We ran r²SCAN on Ce$_{4}$Mo$_{4}$Al$_{7}$C$_{3}$ in P-1 and found that its nearest-neighbour bond length d(Mo–C) is 2.07 Å, its nearest-neighbour bond length d(Ce–C) is 2.54 Å, its nearest-neighbour spacing d(Al–Al) is 2.74 Å and its nearest-neighbour bond length d(Ce–Al) is 3.20 Å.